First-principles data

At the r²SCAN+rVV10 level, C10H16O4 [P-1] shows a C 2p PDOS per atom integrated over occupied states of 2.8, an occupied C 2p band center relative to the valence band maximum of -4.63 eV, a H 1s PDOS per atom integrated over occupied states of 0.7, an occupied H 1s band center relative to the valence band maximum of -4.90 eV, an O 2p PDOS per atom integrated over occupied states of 4.7 and an occupied O 2p band center relative to the valence band maximum of -3.61 eV.
According to DFT (r2SCAN), PtCrV<sub>2</sub>N [P4/mmm, #123] has a V 3d PDOS per atom integrated over occupied states of 3.7, a centre of gravity of the occupied V 3d states with respect to the Fermi energy of -2.18 eV, a Cr 3d PDOS per atom integrated over occupied states of 4.9, a centre of gravity of the occupied Cr 3d states with respect to the Fermi energy of -2.31 eV, a Pt 5d PDOS per atom integrated over occupied states of 8.9 and a centre of gravity of the occupied Pt 5d states with respect to the Fermi energy of -3.73 eV.
At the r²SCAN+rVV10 level, ordered Cs<sub>0.5</sub>Rb<sub>1.5</sub>AgAs [Pm, #6] shows a Cs 5p PDOS per atom integrated over occupied states of 6.0, an occupied Cs 5p band center relative to the valence band maximum of -9.44 eV, a Rb 4p PDOS per atom integrated over occupied states of 6.0, an occupied Rb 4p band center relative to the valence band maximum of -12.13 eV, an Ag 4d PDOS per atom integrated over occupied states of 9.8 and an occupied Ag 4d band center relative to the valence band maximum of -3.99 eV.
According to DFT (r2SCAN), Y2Co [Pnma] has an Y 4d PDOS per atom integrated over occupied states of 2.2, a centre of gravity of the occupied Y 4d states with respect to the Fermi energy of -1.36 eV, a Co 3d PDOS per atom integrated over occupied states of 7.9 and a centre of gravity of the occupied Co 3d states with respect to the Fermi energy of -1.45 eV.
At the DFT (r2SCAN) level, KUBS4 [P21/m] shows a K 3p PDOS per atom integrated over occupied states of 6.0, an occupied K 3p band center relative to the valence band maximum of -13.76 eV, a U 6d PDOS per atom integrated over occupied states of 2.2, a U 5f PDOS per atom integrated over occupied states of 2.9, an occupied U 5f band center relative to the valence band maximum of -0.66 eV and a B 2p PDOS per atom integrated over occupied states of 2.3.
According to DFT (r2SCAN), BaAg2SnGe [I4mm] has a Sn 5p PDOS per atom integrated over occupied states of 3.3, a centre of gravity of the occupied Sn 5p states with respect to the Fermi energy of -2.29 eV, a Ge 4s PDOS per atom integrated over occupied states of 1.6, a centre of gravity of the occupied Ge 4s states with respect to the Fermi energy of -8.32 eV, a Ge 4p PDOS per atom integrated over occupied states of 3.4 and a centre of gravity of the occupied Ge 4p states with respect to the Fermi energy of -2.35 eV.
According to r²SCAN+rVV10, C24H12B2N4S4 [P-1] has a N 2p PDOS per atom integrated over occupied states of 3.4, an occupied N 2p band center relative to the valence band maximum of -3.95 eV, a S 3p PDOS per atom integrated over occupied states of 4.0 and an occupied S 3p band center relative to the valence band maximum of -3.07 eV.
At the DFT (r2SCAN) level, TlLi<sub>2</sub>KF<sub>6</sub> [R3, #146] shows a F 2p PDOS per atom integrated over occupied states of 5.7 and an occupied F 2p band center relative to the valence band maximum of -1.14 eV.
According to r²SCAN+rVV10, Tl2OsBr6 [I4/mmm] has a Tl 6s PDOS per atom integrated over occupied states of 2.0, an occupied Tl 6s band center relative to the valence band maximum of -4.47 eV, a Tl 6p PDOS per atom integrated over occupied states of 0.8, an Os 5d PDOS per atom integrated over occupied states of 6.3, an occupied Os 5d band center relative to the valence band maximum of -3.35 eV and a Br 4p PDOS per atom integrated over occupied states of 5.3.
At the DFT (r2SCAN) level, Au<sub>3</sub>Ca<sub>2</sub>Ba<sub>3</sub> [Cmcm, #63] shows a Ba 5p PDOS per atom integrated over occupied states of 6.0, a centre of gravity of the occupied Ba 5p states with respect to the Fermi energy of -14.47 eV, an Au 5d PDOS per atom integrated over occupied states of 9.9 and a centre of gravity of the occupied Au 5d states with respect to the Fermi energy of -4.74 eV.
According to DFT (r2SCAN), InCdIO<sub>6</sub> [P-31c, #163] has a Cd 4d PDOS per atom integrated over occupied states of 9.9, an occupied Cd 4d band center relative to the valence band maximum of -6.01 eV, an In 5s PDOS per atom integrated over occupied states of 0.5, an occupied In 5s band center relative to the valence band maximum of -5.05 eV, an In 5p PDOS per atom integrated over occupied states of 0.7 and an occupied In 5p band center relative to the valence band maximum of -3.52 eV.
According to DFT (r2SCAN), ordered Hf<sub>0.25</sub>Zr<sub>0.25</sub>Ti<sub>0.5</sub>N [P2/m, #10] has a N 2p PDOS per atom integrated over occupied states of 4.2 and a centre of gravity of the occupied N 2p states with respect to the Fermi energy of -5.51 eV.
At the r²SCAN+rVV10 level, C<sub>8</sub>H<sub>24</sub>MnN<sub>2</sub>Se<sub>10</sub>Sn<sub>4</sub> [I-4, #82] shows a N 2p PDOS per atom integrated over occupied states of 2.3, an occupied N 2p band center relative to the valence band maximum of -7.66 eV, a H 1s PDOS per atom integrated over occupied states of 0.6, an occupied H 1s band center relative to the valence band maximum of -6.73 eV, a Mn 3d PDOS per atom integrated over occupied states of 5.3 and an occupied Mn 3d band center relative to the valence band maximum of -2.51 eV.
At the DFT (r2SCAN) level, VLaS<sub>3</sub> [Pnma, #62] shows a La 5d PDOS per atom integrated over occupied states of 1.8, a La 4f PDOS per atom integrated over occupied states of 0.2, an occupied La 4f band center relative to the valence band maximum of -2.24 eV, a V 3d PDOS per atom integrated over occupied states of 3.7, an occupied V 3d band center relative to the valence band maximum of -2.09 eV and a S 3p PDOS per atom integrated over occupied states of 4.7.
At the r²SCAN+rVV10 level, C<sub>16</sub>H<sub>24</sub>Cl<sub>4</sub>CuN<sub>2</sub> [C2, #5] shows a C 2p PDOS per atom integrated over occupied states of 2.9, an occupied C 2p band center relative to the valence band maximum of -4.77 eV, a Cl 3p PDOS per atom integrated over occupied states of 5.6 and an occupied Cl 3p band center relative to the valence band maximum of -1.79 eV.
At the DFT (r2SCAN) level, CoFeZrSc [F-43m, #216] shows a Co 3d PDOS per atom integrated over occupied states of 7.8 and a centre of gravity of the occupied Co 3d states with respect to the Fermi energy of -2.04 eV.